## Ni₄GeSi₃ in P2₁
PBE results
average nearest-neighbor distance at the 13-coordinate Ni site: 2.621 Å

## Ni₂GeSi in P2₁
PBE results
average nearest-neighbor distance at the 13-coordinate Ni site: 2.656 Å